Fm-3m LiF(100) on R-3m KLuS2(0001) | r²SCAN+rVV10 with HSE06 band edges | valence band discontinuity ΔE_v (positive if higher in LiF) -7.18 eV | conduction band discontinuity ΔE_c (positive if higher in LiF) 1.39 eV
trigonal magnesium chloride (0001) on top of tetragonal InPS₄ (100) | r²SCAN+rVV10 with HSE06 band edges | valence band discontinuity ΔE_v (positive if higher in MgCl₂) -1.56 eV | conduction band discontinuity ΔE_c (positive if higher in MgCl₂) 1.98 eV
InₓAl₁₋ₓAs (x = 0.75)/In₀.₆₈₇₅Al₀.₃₁₂₅As₀.₈₇₅Sb₀.₁₂₅ heterojunction, strained to In₀.₈₇₅Al₀.₁₂₅As (001) | HSE06 + spin-orbit coupling | conduction band discontinuity ΔE_c (positive if higher in In₀.₆₈₇₅Al₀.₃₁₂₅As₀.₈₇₅Sb₀.₁₂₅) 0.0542 eV | valence band discontinuity ΔE_v (positive if higher in In₀.₇₅Al₀.₂₅As) -0.110 eV | calculated band gap of In₀.₇₅Al₀.₂₅As 0.766 eV | calculated band gap of In₀.₆₈₇₅Al₀.₃₁₂₅As₀.₈₇₅Sb₀.₁₂₅ 0.710 eV
Zr5Si3 on CdSe(000-1) | r2SCAN | interface energy -0.692 J/m2
In₀.₃₁₂₅Ga₀.₆₈₇₅As₀.₇₅Sb₀.₂₅/In₀.₁₂₅Al₀.₇₅Ga₀.₁₂₅As₀.₆₂₅Sb₀.₃₇₅ heterojunction, strained to InP (001) | HSE06 + spin-orbit coupling | conduction band discontinuity ΔE_c (positive if higher in In₀.₁₂₅Al₀.₇₅Ga₀.₁₂₅As₀.₆₂₅Sb₀.₃₇₅) 0.767 eV | valence band discontinuity ΔE_v (positive if higher in In₀.₃₁₂₅Ga₀.₆₈₇₅As₀.₇₅Sb₀.₂₅) 0.265 eV | calculated band gap of In₀.₁₂₅Al₀.₇₅Ga₀.₁₂₅As₀.₆₂₅Sb₀.₃₇₅ 1.53 eV
fluorite calcium fluoride (110) on orthorhombic silver copper sulfide (010), fit 2 | r²SCAN+rVV10 | W_sep 0.265 J/m2 | shortest nearest-neighbour distance across the interface 2.86 Å | interface dipole -0.235 eV
cubic beryllium sulfide (110) contacted by hexagonal titanium (0001) | r²SCAN+rVV10 with HSE06 band edges (remark: this method failed a lab check: a barrier's change between two metals on one substrate) | φ_Bn 1.14 eV | φ_Bp 2.93 eV
rock-salt lithium fluoride (100) on cubic SnF₃ (100) | r²SCAN+rVV10 | W_sep 0.304 J/m2 | shortest nearest-neighbour distance across the interface 1.88 Å | interface dipole -1.73 eV